Task: estimate the r2SCAN meta-GGA result for orthorhombic titanium cobalt boride (TiCoB3) (Cmcm, orthorhombic).
Answer: net magnetization 0.00 μB/atom

Q: What does r2SCAN meta-GGA give for orthorhombic yttrium cobalt silicide (YCoSi2) (Cmcm, orthorhombic)?
A: The net magnetization is 0.00 μB/atom.

Q: What does r2SCANh give for rhombohedral rubidium potassium niobium oxide (RbKNb2O6) (R3m, rhombohedral)?
A: The net magnetization is 0.00 μB/atom.

Q: What does r2SCANh give for orthorhombic strontium yttrium sulfide (SrY2S4) (Pnma, orthorhombic)?
A: The net magnetization is 0.00 μB/atom.

Q: What does r2SCAN meta-GGA give for BaMgZnP2 (P-3m1)?
A: The net magnetization is 0.00 μB/atom.

Task: estimate the DFT (PBE) result for cubic indium hafnium sulfide (InHf4S8) (F-43m, cubic).
Answer: net magnetization 0.00 μB/atom

Task: estimate the DFT (PBE) result for hexagonal silver nickel fluoride (AgNiF3) (P63/mmc, hexagonal).
Answer: net magnetization 0.00 μB/atom

Task: estimate the r2SCAN+rVV10 result for rhombohedral yttrium scandium selenide (YScSe3) (R3c, rhombohedral).
Answer: net magnetization 0.00 μB/atom

Q: What does r2SCAN meta-GGA give for tetragonal strontium manganese iron oxide (Sr3MnFe2O8) (P4/mmm, tetragonal)?
A: The net magnetization is 0.00 μB/atom.

Q: What does DFT (PBE) give for tetragonal Ba-Pd-Sn compound BaPd4Sn2 (I4/mcm, tetragonal)?
A: The net magnetization is 0.00 μB/atom.

Q: What does DFT (PBE) give for defect chalcopyrite CdGa2Te4?
A: The net magnetization is 0.00 μB/atom.

Task: estimate the r2SCAN meta-GGA result for orthorhombic indium tungsten oxide (In2WO6) (Pbcn, orthorhombic).
Answer: net magnetization 0.00 μB/atom

Q: What does r2SCANh give for orthorhombic sodium lithium selenide (NaLiSe) (Pnma, orthorhombic)?
A: The net magnetization is 0.00 μB/atom.

Task: estimate the r2SCAN meta-GGA result for rhombohedral sodium molybdenum nitride (NaMoN2) (R3m, rhombohedral) (remark: the magnetic order is undecided).
Answer: net magnetization 0.12 μB/atom

Q: What does r2SCAN+rVV10 give for RbHgF3 (P63/mmc)?
A: The net magnetization is 0.00 μB/atom.

Q: What does HSE06 hybrid DFT give for tetragonal cadmium indium aluminum telluride (CdInAlTe4) (I-4, tetragonal)?
A: The net magnetization is 0.00 μB/atom.